{"compound": "cubic silicon (Si)", "space_group": "#206", "system": "+2% biaxial strain in the (001) plane", "method": "RPBE", "total energy per atom referenced to zero strain [meV atom⁻¹]": 8.632, "avg. in-plane stress (+ = tension) [GPa]": 3.546}
{"compound": "trigonal vanadium disulfide (VS2)", "space_group": "#164", "method": "PBE+D3(BJ)", "E_form [eV atom⁻¹]": -0.99}
{"compound": "Mn2InB2", "space_group": "Cmmm", "system": "+3.6% shear strain between [001] and [100]", "method": "DFT-LDA", "DOS near E_F (about ±0.2 eV) [states/eV per atom]": 0.743}
{"compound": "anatase TiO2", "space_group": "I41/amd", "system": "started as anatase", "method": "GGA-PBEsol", "cell parameter a [Å]": 3.773, "unit-cell edge length c [Å]": 9.564, "mass density [g/cm3]": 3.896, "average distance from each atom to its closest neighbor [Å]": 1.930, "min. NN distance for Ti [Å]": 1.930, "experiment": "a = 3.785, c = 9.514 Å (anatase), density 3.79 g/cm³ (anatase, single crystal)"}
{"compound": "ScTaO4", "space_group": "Cmc21", "method": "MACE-MPA-0 (machine-learned potential)", "remark": "without LO-TO splitting", "highest phonon wavenumber at q = 0 (without LO–TO splitting) [cm-1]": 956}
{"compound": "Ti2MoPtSi4", "space_group": "Pm", "method": "PET-MAD-S 1.6 (machine-learned potential)", "E_form [eV atom⁻¹]": -0.49}
{"compound": "cubic CsRbO", "space_group": "#216", "system": "-1.5% biaxial strain in the (001) plane", "method": "GGA-PBEsol", "average electron effective mass [m_e]": 0.33}
{"compound": "Ti2Sn3O10", "space_group": "Cmm2", "method": "GGA-PBEsol", "remark": "doubtful: it includes the strain energy of another functional's geometry", "E_form [eV atom⁻¹]": -2.31}
{"compound": "tetragonal Ba2BiVO6", "space_group": "#123", "method": "CHGNet 0.3.0 (machine-learned potential)", "average volume per atom [Å³ per atom]": 15.3}
{"compound": "PtSn2S6", "system": "sheet", "method": "revTPSS", "calculated E_g (direct) [eV]": 2.023}
{"compound": "Ni4SiGe3", "space_group": "Pmn21", "system": "+1% uniaxial strain along [001]", "method": "DFT-LDA", "DOS near E_F (about ±0.4 eV) [states/eV per atom]": 0.294, "total energy per atom referenced to zero strain [meV atom⁻¹]": 0.590, "longitudinal stress in uniaxial tension (+) or compression (−) [GPa]": 1.541}
{"compound": "cubic TiSi5N8", "space_group": "#216", "method": "HSE", "calculated E_g (direct) [eV]": 4.634}